First-principles data

Calculations on a Zn atom (bonded to 4 O at 1.99 to 2.11 Å) in a-InGaZnO4 at a low density of 5.53 g/cm³ (melt-quench model no. 3, without defects) with r2SCAN meta-GGA (remark: such values missed their lab check; a learned potential made the glass) yield a QCC C_Q for Zn-67 of -11.6 MHz and an asymmetry parameter η of the electric field gradient tensor of 0.87.
With HSE06-D3(BJ)//r2SCAN+rVV10, we obtain for the reaction O-SiMe3* + AlMe2(OiPr) → O-AlMe(OiPr)* + SiMe4 (inhibitor's displacement; following O-H* + SiMe3(NMe2) → O-SiMe3* + HNMe2; the grafted Si is bonded to one O of the surface) on hydroxylated α-cristobalite SiO2(101) with 4.9 single silanols per nm² (periodic surface cell, 1.63 nm²) (remark: not checked against measurements) an adsorption energy prior to reaction, negative for binding of -1.60 eV, a reaction energy ΔE, separated reactants → separated products of -1.23 eV, an E(separated products, best site found) − E(separated reactants) of -1.50 eV, a reaction energy excluding product desorption (separated reactants to adsorbed products) of -1.77 eV and an E_des (product) of 0.55 eV.